Calculations on the reaction [C4H9O3P]* + HfCl4 → Cl* + [C4H9O3P]HfCl3* at a full inhibitor layer of butylphosphonic acid (bound by BuPO3H2 → PC4H10O3* + H*; 2.8 per nm²), less one molecule per cell, on native cobalt oxide, modelled as wurtzite CoO(0001) with 5.7 bridging OH/nm² (A = 1.40 nm² per cell) with HSE06-D3(BJ)//r2SCAN+rVV10 (remark: not checked against measurements; from a constrained structure, not a true saddle) yield a ΔE‡ relative to the separated reactants of -2.34 eV and an activation energy from the adsorbed state of 0.93 eV. With rev-vdW-DF2//r2SCAN+rVV10, we obtain for the reaction Hf(NMe2)4 → HfC8H24N4(H)* (in which the surface's O-H bond parts, with what it took from the surface in brackets; Hf(NMe2)4 = tetrakis(dimethylamido)hafnium) at a full inhibitor layer of dichlorodimethylsilane (bound by SiMe2Cl2 + H* → SiC2H6Cl* + HCl; 3.3 per nm²), less one molecule per cell, on amorphous HfO₂ with 6.7 OH/nm² (A = 1.19 nm² per cell) (remark: not checked against measurements; one patch of a glass that a learned potential made) a ΔE‡ relative to the separated reactants of 0.24 eV and an activation energy from the adsorbed state of 0.84 eV. With RPBE//r2SCAN+rVV10, we obtain for the reaction Ru(CO)3(dmbd·H)* + H2 → RuH(CO)3(dmbd·H)* + H* (with that H on an atom that held the fragment) on TiN(111), with a full layer of O in the places of the next N, and H on one O in three, carrying the product of O-H* + Ru(dmbd)(CO)3 → O-Ru(CO)3(dmbd·H)* (0.93 nm² cell) (remark: not checked against measurements) a ΔE‡ relative to the separated reactants of -0.23 eV and an adsorbed-product state energy with respect to the isolated reactants of -0.68 eV. Calculations on the reaction HfCp(OMe)3 → Hf(C5H5)(OMe)2* + OMe* (HfCp(OMe)3 = (cyclopentadienyl)trimethoxohafnium) at a full inhibitor layer of butanethiol (bound by BuSH → C4H9S* + ½ H2; 6.1 per nm²), less one molecule per cell, on pristine W(110) (A = 1.48 nm² per cell) with r2SCAN+rVV10 (remark: not checked against measurements; from a constrained structure, not a true saddle; the inhibitors move aside, over an unknown barrier; the reference layer relaxed to a lower form) yield a ΔE‡ relative to the separated reactants of 3.01 eV, an activation energy from the adsorbed state of 3.74 eV and an ETS(inhibited) − ETS(uninhibited), each at its best site of 6.32 eV. With rev-vdW-DF2//r2SCAN+rVV10, we obtain for the reaction [C6H5O]* + HfCl4 → Cl* + [C6H5O]HfCl3 at a full inhibitor layer of phenol (bound by phenol + OH* → C6H5O* + H2O; 4.1 per nm²), less one molecule per cell, on amorphous SiO2 with 4.1 OH per nm² (1.45 nm² cell) (remark: not checked against measurements; an unconfirmed saddle; one patch of a glass that a learned potential made; the slab has a lower form) a ΔE‡ relative to the separated reactants of 0.85 eV and an activation energy from the adsorbed state of 1.38 eV. With rev-vdW-DF2//r2SCAN+rVV10, we obtain for the reaction [C6H5N]H* + SiH2(NEt2)2 → [C6H5N]SiH2(NEt2)* + HNEt2 (SiH2(NEt2)2 = bis(diethylamino)silane) at a full inhibitor layer of aniline (bound by aniline → C6H6N* + ½ H2; 5.4 per nm²), less one molecule per cell, on pristine Cu(111) (A = 1.48 nm² per cell) (remark: not checked against measurements; a higher saddle may lie on the way; an unconfirmed saddle) a ΔE‡ relative to the separated reactants of 1.96 eV and an activation energy from the adsorbed state of 2.50 eV. With r2SCAN+rVV10, we obtain for the reaction Mo(NMe2)4 → C8H23MoN4* + H* (by C-H scission; Mo(NMe2)4 = tetrakis(dimethylamido)molybdenum) on disordered RuO₂/Ru(0001) with 3.8 OH nm⁻², a stand-in for ruthenium's native oxide (A = 1.57 nm² per cell) (remark: this method missed its lab check on barriers; one patch of a glass that a learned potential made) a ΔE‡ relative to the separated reactants of -3.09 eV. Calculations on the reaction O-H* + Hf(NMe2)4 → O-Hf(NMe2)3* + HNMe2 (Hf(NMe2)4 = tetrakis(dimethylamido)hafnium) at a full inhibitor layer of (dimethylamino)trimethylsilane (bound by SiMe3(NMe2) + H* → SiC3H9* + C2H7N; 2.3 per nm²) on hydroxylated rutile SnO₂(110) (4.7 terminal and 4.7 bridging OH per nm²) (A = 1.29 nm² per cell) with r2SCAN+rVV10 (remark: not checked against measurements; from a constrained structure, not a true saddle; may be too low, as electrons probably enter the slab's coarsely sampled conduction band; sensitive to the slab's thickness) yield a ΔE‡ relative to the separated reactants of 1.59 eV and an activation energy from the adsorbed state of 2.18 eV.